Computed values

* YAu2Cd intermetallic (space group Fm-3m): linear response in PBEsol electron-phonon coupling parameter λel-ph 0.83
* BaPd5 intermetallic (space group P6/mmm): linear response in PBEsol electron-phonon coupling parameter λel-ph 0.36
* zirconium rhodium hydride Zr2RhH2 (space group I4/mmm): linear response in PBEsol electron-phonon coupling parameter λel-ph 0.68
* RaMg (space group Pm-3m): linear response in PBEsol electron-phonon coupling parameter λel-ph 0.32
* thorium iridium germanide ThIr2Ge2 (space group P4/nmm): linear response in PBEsol electron-phonon coupling parameter λel-ph 0.68
* Ti3N2H (space group R3m): linear response in PBEsol electron-phonon coupling parameter λel-ph 0.43
* Zr6OsBi2 intermetallic (space group P-62m): linear response in PBEsol electron-phonon coupling parameter λel-ph 1.04
* magnesium iridium hydride Mg2IrH6 (space group Fm-3m): linear response in PBEsol electron-phonon coupling parameter λel-ph 2.19
* lutetium thorium sulfide LuThS2 (space group R-3m): linear response in PBEsol electron-phonon coupling parameter λel-ph 0.31
* ZrSi2-type hafnium disilicide: linear response in PBEsol electron-phonon coupling parameter λel-ph 0.22
* scandium palladium hydride ScPdH3 (space group Cmcm): linear response in r²SCAN electron-phonon coupling parameter λel-ph 0.75
* calcium rhodium boride CaRh3B2 (space group P6/mmm): linear response in r²SCAN electron-phonon coupling parameter λel-ph 0.14
* silver telluride AgTe2 (space group Pa-3): linear response in PBEsol electron-phonon coupling parameter λel-ph 0.93
* La7Lu intermetallic (space group Fm-3m): linear response in PBEsol electron-phonon coupling parameter λel-ph 1.32
* ordered Hf0.5Zr0.5Tc2 (space group F-43m): linear response in PBEsol electron-phonon coupling parameter λel-ph 1.41
* Zr4CN3 (space group R-3m): linear response in PBEsol electron-phonon coupling parameter λel-ph 0.58
* Zr2Ta3Al intermetallic (space group R-3c): linear response in r²SCAN electron-phonon coupling parameter λel-ph 0.87
* scandium aluminum boride Sc3AlB (space group Pm-3m): linear response in PBEsol electron-phonon coupling parameter λel-ph 0.75
* ZrCu2Hg intermetallic (space group Fm-3m): linear response in PBEsol electron-phonon coupling parameter λel-ph 0.34
* lithium cerium palladium phosphide LiCePd2P2 (space group P-3m1): linear response in PBEsol electron-phonon coupling parameter λel-ph 0.49
* scandium beryllium phosphide ScBe2P2 (space group P-3m1): linear response in r²SCAN electron-phonon coupling parameter λel-ph 0.32
* tantalum telluride Ta2Te (space group P4/nmm): linear response in PBEsol electron-phonon coupling parameter λel-ph 1.01
* NaBe2P2 (space group P-3m1): linear response in PBEsol electron-phonon coupling parameter λel-ph 0.72
* iridium beryllium boride Ir2BeB2 (space group I4/mmm): linear response in r²SCAN electron-phonon coupling parameter λel-ph 0.18